{"formula": "extra oxygen atom in an interstitial position near the SiO2/SiC(1-100) boundary (4H polytype)", "case": "0.0 Å into the 4H-SiC from interface 2, bonded to 2 Si at charge +1, bonded to 2 Si at charge -2", "xc": "HISS", "remark": "one site in one model; one charge is only metastable; its rebonding leaves an atom further out short of a bond; the defect moves or rebonds away from this site; its depth differs with its charge; the same calculation in HSE06 missed its lab check", "thermodynamic charge-state transition energy (0/-1) measured from the valence band top of 4H-SiC [eV]": 3.95}